Simulation summary

| formula | symmetry | system | method | remark | result |
|---|---|---|---|---|---|
| Ga₂AuRhSr | #129 | - | PBEsol | - | bulk modulus K 90 GPa |
| L10 CoPt | P4/mmm | Ti substituting for Pt, 1 in 16 | r2SCAN | doubtful | length of lattice vector a 2.671 Å; unit-cell parameter c 3.737 Å; average bond length at the dopant site (12 nearest neighbors) 2.650 Å; change in cell volume per atom -0.085 % |
| Zn2GaNO2 | Cmc21 | - | HISS | - | calculated band gap 3.45 eV |
| A15 SnMo₃ | - | Al substitutional on Mo, 1 of 24 replaced | rev-vdW-DF2 | doubtful: it includes the strain energy of another functional's geometry | substitutional energy 0.38 eV |